Simulation summary

Compound, System, Method, Remark, "S vib. freq. (fixed host, min. of 3 modes) [cm⁻¹]", "S local vibrational mode (LVM) frequency, middle of three, host frozen [cm⁻¹]", Frozen-host frequency of the hardest of the three vibrational modes of the sulfur atom [cm⁻¹]
subsurface interstitial S under the Nb(110) surface, "1.6 S atoms/nm², most stable site up to 2.15 Å deep", rev-vdW-DF2, a host atom moved far off its site, 281, 290, 428